Within LAK on r2SCAN geometries, an O atom (bonded to 3 Ga; 3.22 Å from the defect) at an O vacancy holding one H (charge -1; as H on metal; the missing O was bonded to 1 Ga and 2 Zn; nearest metals Zn at 1.8 Å, Zn at 2.5 Å, Ga at 2.7 Å, Zn at 3.4 Å and Ga at 3.8 Å) in low-density amorphous structure of InGaZnO4 at 5.53 grams per cubic centimetre (remark: such values missed their lab check; a learned potential made the glass; metals trap two of the electrons, and in HSE06 such forms are almost never as stable as charge +1) is found to have a quadrupole coupling C_Q of ¹⁷O of 4.97 MHz. Within r2SCAN+rVV10, AlMe2Cl adsorbed on α-cristobalite SiO2(101) with 4.9 Cl per nm² (coverage 0.61 per nm², reacted: split into AlCH3Cl2 (with Cl from the surface, on Cl) and CH3 (on Si), 1 Al-C bond opened) (remark: not checked against measurements; counts from the monomer, though the vapour can be largely dimers; other products may be lower) is found to have a reactive adsorption energy from the gas (negative if exothermic) of -1.35 eV.